DFT results

## tetragonal KAgSe (P4/nmm, #129)
r²SCAN+rVV10 results
lowest optical phonon frequency ω_opt(Γ): 45 cm^-1
highest zone-centre vibrational frequency including the LO shift: 172 cm^-1

## NaSb3O4I2 (Amm2)
hybrid DFT (HSE06) results
calculated band gap: 2.15 eV

## rhombohedral Li₂ZrTeO₆ (R3, #146)
DFT (r2SCAN) results
static relative permittivity: 19.7

## rock-salt SnSb (Fm-3m)
r²SCAN, for the best-conducting or the mean polarisation results
photon energy at which the imaginary part of the interband dielectric function reaches 1 (highest-conductivity polarization or polarization average): 0.60 eV
lowest plasmon energy ħω_p (highest-conductivity or averaged polarization): 4.99 eV

## LiSrBi (P63/mmc)
a learned potential, on a structure that the potential relaxed and DFT didn't results
equilibrium volume V0 from ML force field relaxation only (no DFT relaxation): 28.56 Å³/atom
energy of formation ΔEf from a machine-learned interatomic potential at the geometry optimized with that potential rather than DFT: -0.956 eV per atom
energy relative to competing phases from a machine-learning potential, on a geometry optimized with the potential but not with DFT: 12 meV/atom

## monoclinic K₂NbO₃(OH) (Cm, #8)
DFT (r2SCAN) results
net magnetization: 0.00 μB per atom

## tetragonal Cu₂MoSe₄ (I4̄2m, #121)
r²SCAN+rVV10 results
calculated Kane energy at the minimum direct band gap: 0.38 eV

## NaIr2As2 (I4/mmm)
r²SCAN+rVV10 results
net magnetization: 0.00 μB per atom

## tetragonal RbInSe₂ (rubidium indium selenide) (P4₁2₁2, #92)
r²SCAN+rVV10 results
formation energy from the elements: -1.05 eV per atom

## orthorhombic PbSnI₄ (Pmm2, #25)
HSE06+D3 results
net magnetization: 0.00 μB per atom

## tetragonal ScTiTaO₆ (P4₂nm, #102)
DFT (r2SCAN) results
formation energy from the elements: -3.40 eV per atom

## tetragonal Cs₂AuCl (P4/mmm, #123)
r²SCAN+rVV10 results
formation energy from the elements: -1.31 eV per atom